First-principles data

formula & method & remark & adsorption Gibbs free energy ΔG$_{ads}$(T, p) at T = 200 °C and p = 10 Pa, harmonic approximation [eV] & adsorption Gibbs free energy ΔG$_{ads}$(T, p) at T = 300 °C and p = 10 Pa, harmonic approximation [eV] & adsorption Gibbs free energy ΔG$_{ads}$(T, p) at T = 400 °C and p = 10 Pa, harmonic approximation [eV] \\
\hline
Mo((CH3)3CN)2(N(CH3)2)2 adsorbed on Si-terminated tetragonal MoSi2(112) & optB88-vdW//rev-vdW-DF2 & the same calculation in rev-vdW-DF2 missed its lab check on binding energies & -1.32 & -0.93 & -0.55 \\
CH$_3$OH on Al/Ir-terminated IrAl(110) & r²SCAN+rVV10//rev-vdW-DF2 & the same calculation in rev-vdW-DF2 missed its lab check on binding energies & 0.32 & 0.56 & 0.79 \\
adsorbed SiF$_3$I on Si-terminated NiSi$_2$(111) & rev-vdW-DF2 & this method missed its lab check on binding energies & 0.89 & 1.13 & 1.37 \\
adsorbed CH$_3$ on Al-terminated Al$_3$Ti(110) & r²SCAN+rVV10//rev-vdW-DF2 & the same calculation in rev-vdW-DF2 missed its lab check on binding energies & -0.63 & -0.41 & -0.20 \\
cyclo[C(CH(CH3)2)CH2CH2C(CH3)CHCH] adsorbed on Ru(10-15) & rev-vdW-DF2 & this method missed its lab check on binding energies & -1.84 & -1.53 & -1.22 \\
NiCl2 adsorbed on Ni-terminated δ-Ni2Si(100) (axes b < a < c) & r²SCAN+rVV10//rev-vdW-DF2 & the same calculation in rev-vdW-DF2 missed its lab check on binding energies & -2.39 & -2.12 & -1.86 \\
SiH$_3$CH$_3$ on Mo(110) & rev-vdW-DF2 & this method missed its lab check on binding energies; some starts fell apart, so it may be short-lived & -0.85 & -0.59 & -0.34 \\
CH$_3$ on Hf/N-terminated HfN(100) & optB88-vdW//rev-vdW-DF2 & the same calculation in rev-vdW-DF2 missed its lab check on binding energies; the program warned about an electronic state & -1.43 & -1.21 & -1.00 \\
adsorbed HCN on Al-terminated RuAl(100) & r²SCAN+rVV10//rev-vdW-DF2 & the same calculation in rev-vdW-DF2 missed its lab check on binding energies & -0.37 & -0.10 & 0.16 \\
HCHO adsorbed on Ni/Si-terminated NiSi(111) & optB88-vdW//rev-vdW-DF2 & the same calculation in rev-vdW-DF2 missed its lab check on binding energies & -0.93 & -0.66 & -0.41 \\
adsorbed AlCp(N(CH$_3$)$_2$)2 on the Al–Co-terminated (110) surface of CoAl & optB88-vdW//rev-vdW-DF2 & the same calculation in rev-vdW-DF2 missed its lab check on binding energies; the program warned about an electronic state & -1.55 & -1.20 & -0.84 \\
IrCp(CO)2 adsorbed on Ir(111) & r²SCAN+rVV10//rev-vdW-DF2 & the same calculation in rev-vdW-DF2 missed its lab check on binding energies & -2.61 & -2.30 & -1.99 \\